First-principles data

## bare C54-TiSi2(001), tricarbonyl(trimethylenemethane)ruthenium adsorbed on a full inhibitor layer of acetylacetone (enol) (bound by Hacac → C5H7O2* + H*; 2.6 per nm²), 1.57 nm² cell, gas at 10 Pa
transition-state theory on optB88-vdW//r2SCAN+rVV10 results
remark: not checked against measurements; the slab has a lower form; with estimated vibrations
log10 of the equilibrium site occupancy (fraction of sites) by the intact molecule at 250 °C, neglecting reactions: -7.2

## gaseous NbO(OH), name: hydroxooxoniobium
ωB97M-V without VV10//ωB97X-D3(BJ) results
remark: not checked against measurements
static electronic polarizability (αxx + αyy + αzz)/3: 10.2 Å³

## iPrOH adsorbed on bare InP(110), coverage 0.68 per nm², intact
HSE06-D3//r2SCAN+rVV10 results
remark: the same calculation in r2SCAN+rVV10 missed its lab check
adsorbate binding energy Eb (more negative = stronger binding): -1.14 eV

## clean W(110), reaction C4H11OSi* + H2O → SiMe3(OMe) + OH* at a full inhibitor layer of methoxytrimethylsilane (bound by SiMe3(OMe) → SiC4H11O* + ½ H2; 2.7 per nm²), 1.48 nm² cell, gas at 10 Pa
transition-state theory on optB88-vdW//r2SCAN+rVV10 results
remark: r2SCAN+rVV10 missed its lab check on layers' densities and losses; some of the layer's molecules broke further as it was packed
kB T² d ln k/dT for the reaction from the adsorbed state at 250 °C: 0.46 eV
log10 of the rate constant from the adsorbed state in s⁻¹ at 250 °C: 6.7
log10(k_−1/s⁻¹) for the reverse step at 250 °C: 1.3
log10 of the reactive sticking coefficient at 250 °C: -6.9

## the gas-phase dissociative electron attachment e⁻ + Nb(NH2)3 → Nb(NH2)2⁻ + NH2
ωB97M-V//ωB97X-D3(BJ) results
remark: not checked against measurements
0 K thermochemical threshold energy: 3.45 eV

## perovskite SrTiO3/BaZrO3 (110) superlattice, 1 and 1 cation planes in turn, stress-free, space group Fmm2, pseudocubic axes a ≤ b
PBEsol on r2SCAN+rVV10 geometries results
remark: not checked against measurements
mean Zr Born charge Z* parallel to a: 6.49 e
average Z*bb(Zr): 6.49 e
mean Z*cc(Zr): 5.96 e
mean Ti Born charge Z* parallel to a: 6.21 e
average Z*bb(Ti): 6.21 e
mean Z*cc(Ti): 4.92 e

## oxygen vacancy in amorphous In–Ga–Zn–O (In:Ga:Zn = 3:1:1), mean over O sites bonded to 2 In + 1 Ga
r²SCAN results
remark: a learned potential made the glass; not checked against measurements
ΔE_site relative to the average oxygen site (charge +2): 0.19 eV

## 3C-SiC (F-43m), Pt on Si's site, charge +2
HSE results
remark: from a small supercell, whose images affect the defect strongly
distance between Pt and its 4 nearest C neighbours: 1.99 Å
radial force constant kr between Pt and each of its 4 nearest C neighbours: 9.8 eV/Å²